First-principles data

Calculations on a surface Zn atom (bonded to 4 O; 0.8 Å below the adsorbate-free surface's top heavy atom) beside intact adsorbed MgCp2 on amorphous InGaZnO<sub>4</sub> bearing 6.9 OH groups per square nanometer (adsorption density 0.86 nm⁻²) with r2SCAN ΔSCF on r2SCAN+rVV10 geometries (remark: its lab check passed, but had no case like this; one small patch, and a learned potential made the glass; the surface is metastable, as it has a lower form; partly dissociated, with a bond stretched by over 18%; its calibration, in a metal, may not carry over; a bond of the surface opens) yield a Zn 2p3/2 core ionization energy (relative to the vacuum level of the surface with no adsorbate, calibrated using one experimental peak) of 1026.19 eV.

Calculations on a surface Zn atom (bonded to 3 O, and to Cl of the adsorbate; 1.3 Å below the adsorbate-free surface's top heavy atom) beside reacted SiCl4 (split into Cl3Si (on O) and Cl (on Zn)) on hydroxylated wurtzite ZnO(0001), with 5.6 bridging OH per nm² (coverage 0.92 per nm²) with PBEsol ΔSCF on r2SCAN+rVV10 geometries (remark: its lab check passed, but had no case like this; the slab has an unscreened polarization field; the slab's own field lowers the top's lines by roughly 0.2 eV against the substrate's; its calibration, in a metal, may not carry over; other products may be lower) yield a Zn 2p3/2 core ionization energy (relative to the vacuum level of the surface with no adsorbate, calibrated using one experimental peak) of 1024.11 eV.